Simulation summary

Q: What does HSE06 give for hydrogen interstitial near the heterointerface of an amorphous La₂O₃ film on amorphous SiO₂ (interface 1, depth 5.5 Å into a-La₂O₃, CN(La) = 1 and CN(O) = 1 for charge +2, CN(La) = 4 for charge -1) (remark: one site in one model; this method missed its lab check)?
A: The isotropic O-17 hyperfine coupling constant of the atom with the largest spin density, charge state +2 is -83.6 MHz.

Task: estimate the HSE06 result for oxygen interstitial near the heterointerface of an amorphous Al₂O₃ film on amorphous InGaZn₄O₇ (6.7 Å deep into amorphous InGaZn₄O₇ (interface 1), Q = +2 bonded to 2 O, Q = -2 bonded to 1 Ga + 1 In + 2 Zn) (remark: one site in one model; this method missed its lab check).
Answer: isotropic O-17 hyperfine coupling constant of the atom with the largest spin density, charge state -1 -42.4 MHz

Task: estimate the HSE06 result for interstitial O near the SiO₂/Al₀.₂₅Ga₀.₇₅N interfaces on both polar faces (0.5 Å into the amorphous SiO2 from interface 2, the N face, (000-1), of Al0.25Ga0.75N against SiO2, bonded to 1 Ga + 1 Si at charge +2, bonded to 1 Ga + 1 Si at charge -2) (remark: one site in one model; the defect moves or rebonds away from this site; this method missed its lab check).
Answer: isotropic O-17 hyperfine coupling constant of the atom with the largest spin density, charge state +2 -39.8 MHz

Task: estimate the HSE06 result for Zn_Hf near the a-HfO₂/a-InGaZn₄O₇ interface (distance to interface 2 = 1.9 Å, in a-HfO₂, O coordination number 8) (remark: one site in one model; a charge may be bound only by the small cell; this method missed its lab check).
Answer: isotropic O-17 hyperfine coupling constant of the atom with the largest spin density, charge state -1 -62.4 MHz

Task: estimate the HSE06 result for the C_Si defect near the polar-face SiO₂/4H-SiC interface (depth 2.3 Å in a-SiO₂ from interface 2 with the C face (000-1) of 4H-SiC, site with 4 O neighbours) (remark: one site in one model; this method missed its lab check).
Answer: isotropic O-17 hyperfine coupling constant of the atom with the largest spin density, charge state +1 -39.4 MHz

Q: What does HSE06 give for Ga_Si near the a-SiO₂/a-InGaZnO₄ interface (distance to interface 1 = 1.9 Å, in a-SiO₂, O coordination number 4) (remark: one site in one model; this method missed its lab check)?
A: The isotropic O-17 hyperfine coupling constant of the atom with the largest spin density, charge state 0 is -45.8 MHz.

Task: estimate the HSE06 result for oxygen at an interstitial site near the junction of orthorhombic-phase Hf₀.₅Zr₀.₅O₂(100) and amorphous SiO₂ (depth 1.2 Å in amorphous SiO₂ measured from interface 1, bonds to 1 O and 1 Si in the +2 charge state and to 1 Hf and 1 Si in the -2 state) (remark: one site in one model; the defect moves or rebonds away from this site; its depth differs with its charge; this method missed its lab check).
Answer: isotropic O-17 hyperfine coupling constant of the atom with the largest spin density, charge state +1 -53.7 MHz

Task: estimate the HSE06 result for oxygen interstitial near the heterointerface of an amorphous Al₂O₃ film on amorphous InGa₃Zn₂O₈ (0.8 Å into amorphous InGa₃Zn₂O₈ from interface 1, bonded to 1 O + 1 Zn at charge +1 and to 1 Al + 1 Ga + 1 Zn at charge -2) (remark: one site in one model; the defect moves or rebonds away from this site; its depth differs with its charge; this method missed its lab check).
Answer: isotropic O-17 hyperfine coupling constant of the atom with the largest spin density, charge state -1 -53.0 MHz

Task: estimate the HSE06 result for an O vacancy with added S near the interface of amorphous HfO2 on amorphous In2O3 (0.0 Å into the amorphous HfO2 from interface 1) (remark: one site in one model; its depth differs with its charge; this method missed its lab check).
Answer: isotropic O-17 hyperfine coupling constant of the atom with the largest spin density, charge state +3 -79.4 MHz